Simulation summary

We ran WC on the (100) surface of CaPtAl (Pnma) (7.1 Å film) and found that its density of states within about 0.2 eV of the Fermi level is 0.711 states/eV per atom.